When ZrHf4S9Te [P3m1, no. 156] is calculated with HSE06+D3(BJ), the K_0 is 44 GPa. When Al5NiHf [P4/mmm, no. 123] is calculated with HSE (remark: doubtful: it includes the strain energy of another functional's geometry), the E_f is -0.47 eV per atom. When Fe5Hf [F-43m, no. 216] is calculated with PET-OMat-S (machine-learned potential), the lowest ω_opt(Γ) (< 0 if imaginary) is 146.7 1/cm. When AlPt2Mo4Nb [P-4m2, no. 115] is calculated with MACE-MPA-0 (machine-learned potential), the elastic modulus C44 is 58.17 GPa, the isotropic Poisson ratio (VRH) is 0.380, the speed of sound (longitudinal, polycrystalline) is 5.828 km/s, the polycrystalline shear wave velocity is 2.565 km/s and the elastic-constant Debye temperature T_D is 343.7 K. When BaSrSi [P42/mmc, no. 131] is calculated with GGA-PBEsol, the elastic modulus C44 is 8.72 GPa, the isotropic Poisson ratio (VRH) is 0.287, the speed of sound (longitudinal, polycrystalline) is 3.386 km/s, the polycrystalline shear wave velocity is 1.850 km/s and the elastic-constant Debye temperature T_D is 182.5 K. When TaRuBa2O6 [Fm-3m, no. 225] is calculated with r2SCAN+rVV10, the E_f is -2.82 eV per atom. When Sn3Pt4SiS4 [P1, no. 1] is calculated with r²SCAN, the hole eff. mass (directional harmonic avg.) is 0.405 m_e, the highest Γ-point phonon frequency of the simulation cell is 360.8 1/cm and the alloy formation enthalpy from the Pca21 parent compounds PtSiS and PtSnS is 31.13 meV per atom. When Sr2Zn3HgAl4 [Amm2] is calculated with r²SCAN, the density of states within about 0.4 eV of the Fermi energy is 0.335 states/eV per atom, the highest Γ-point phonon frequency of the simulation cell is 262.6 1/cm and the alloy formation enthalpy from the I4/mmm parent compounds SrZn2Al2 and SrHg2Al2 is -6.631 meV per atom.